First-principles data

* reaction Sc(Me-amd)Cp2* → ScCp2* + Me-amd* on Al/Sc-terminated Al3Sc(111) precovered with 2.0 (Cp) per nm², 2.03 nm² cell, Me-amd: N,N'-dimethylacetamidinate: rev-vdW-DF2 (remark: this method missed its lab check on clean surfaces' barriers; the barrier may be too high, as the path starts above the reactants' lowest state; the layer rearranges into a higher form than its reference, and a lower one may exist; DFT didn't follow the whole path; the clean surface's value is doubtful; it binds differently on the clean surface) transition-state energy relative to that on the clean surface, both referenced to the gas phase 2.65 eV
* reaction HCOOH* → HCOO* + H* on Ru(101̄5) precovered with 2.2 TMM per nm², 1.35 nm² cell, tmm: trimethylenemethane: harmonic transition-state theory on r²SCAN+rVV10//rev-vdW-DF2 (remark: the same calculation in rev-vdW-DF2 missed its lab check on clean surfaces' barriers; the layer rearranges into a lower form than its reference; an adsorbed state may be short-lived; the layer has a lower arrangement that the search missed; the barrier may be too high, as the path starts above the reactants' lowest state; counts from the reactant's rearranged layer; the top may be too high, as its layer is in a higher form than the reactant's; the search may have missed a lower arrangement of the layer) log10 of the forward rate constant in s⁻¹ at 200 °C 6.6, log10 of the forward rate constant in s⁻¹ at 300 °C 7.9, log10 of the forward rate constant in s⁻¹ at 400 °C 8.8
* the reaction CH3CHOH* → CH3COH* + H* on Pt(111): harmonic transition-state theory on r²SCAN+rVV10//rev-vdW-DF2 (remark: the same calculation in rev-vdW-DF2 missed its lab check on barriers) log10 of the forward rate constant in s⁻¹ at 200 °C 9.7, log10 of the forward rate constant in s⁻¹ at 300 °C 10.2, log10 of the forward rate constant in s⁻¹ at 400 °C 10.6, log10 of the reverse reaction rate per site in s⁻¹ at unit coverages and 300 °C 3.8
* amorphous multicomponent oxide with In, Ga and Zn cations in a mole ratio of 3:1:1, H atom (neighbours Zn at 1.62 Å (which has 3 O), In at 2.00 Å (5 O); nearest O at 2.62 and 2.86 Å) at an O vacancy holding one H (charge 0; as H on metal; the missing O was bonded to 2 In and 2 Zn; nearest metals Zn at 1.8 Å, In at 2.1 Å, Zn at 2.5 Å, In at 2.5 Å and Zn at 3.7 Å): HSE06 on r²SCAN geometries (remark: a learned potential made the glass; it may ionize in a larger cell; this form is never the stable one in HSE06) s-channel spin population in the atom's projector augmented-wave sphere 0.005 electrons
* the gas-phase protolysis SiH(CH3)3 + CH3SH → Si(CH3)3(SCH3) + H2: ωB97M-V//ωB97X-D3(BJ) (remark: this method missed its lab check on activation energies) singlet TS enthalpy relative to isolated reactants (T = 298 K) 184.2 kJ/mol
* O at an interstitial site in amorphous In-Ga-Zn oxide (In:Ga:Zn = 1:3:6 at. ratio): HSE06 hybrid DFT (remark: a learned potential made the glass; not checked against measurements; it may sooner change its charge at most sites; a lower hop is often missed) standard deviation over sites of the lowest single-hop barrier (charge 0, the O-O bond passes to another pair of O) 0.32 eV
* rutile TiO₂, chromium atom occupying a titanium lattice site (Cr_Ti), net spin 1 μB at charge +1 and 2 μB at charge 0: HISS (remark: depends on the cell's size; such values missed their lab check) spectral width of the emission at T = 0 K (e⁻ capture, initial q = +1) 0.60 eV
* zinc blende BAs, copper substituting for boron, net spin 1 μB at charge -1 and 0 μB at charge -2: DD-r²SCAN (remark: such values missed their lab check) relaxation energy in charge state -1, from the equilibrium geometry of charge state -2 0.10 eV, SHR in charge state -1, from the geometry of charge state -2 4.4, effective mode energy in charge state -1, one-dimensional -1/-2 configuration coordinate 24 meV, relaxation energy in charge state -2, from the equilibrium geometry of charge state -1 0.10 eV, SHR in charge state -2, from the geometry of charge state -1 4.4, effective mode energy in charge state -2, one-dimensional -1/-2 configuration coordinate 24 meV